DFT results

When hafnium(IV) nitride (space group C2/m) (under biaxial strain of -0.75% in the (001) plane) is calculated with DFT (r2SCAN), the softest optical mode frequency at q = 0 (negative if unstable) is 90.96 cm⁻¹. We ran PET-OMat-S+D3(BJ) (machine-learned potential) on AlPS<sub>3</sub>Se (space group P1) and found that its softest optical mode frequency at q = 0 (negative if unstable) is 79.67 cm⁻¹. When Pb5SnTe6 (space group C2/m) (+2.25% biaxial strain in the (100) plane, other dimensions held) is calculated with GFN1-xTB (tight binding), the softest optical mode frequency at q = 0 (negative if unstable) is -29.26 cm⁻¹. We ran DFT (r2SCAN) on Sc<sub>3</sub>GaO<sub>6</sub> (space group Cmc2<sub>1</sub>) (under 12 GPa) and found that its softest optical mode frequency at q = 0 (negative if unstable) is 108.4 cm⁻¹, its mean electronic dielectric constant ε<sub>∞</sub> is 4.396 and its mean long-wavelength refractive index is 2.097.